Calculated properties

| crystal | space group | functional | remark | result |
|---|---|---|---|---|
| PbSi5C5Sn | No. 156 | MACE-MPA-0 (machine-learned potential) | without LO-TO splitting | top optical phonon 785 cm⁻¹ |
| Sc4CdZnO8 | No. 216 | HSE06 hybrid DFT | - | calculated smallest direct gap 4.750 eV |